Simulation summary

We ran r²SCAN+rVV10 on the polar Pca2₁ phase of ZrO2 with 3.12 cat.% Be and compensating vacancies on 1.56% of O sites ((001) film at +2% biaxial strain, one quasi-random Zr31BeO63 cell) and found that its average anion off-centering along the polar direction, relative to the fluorite sites is 0.234 Å.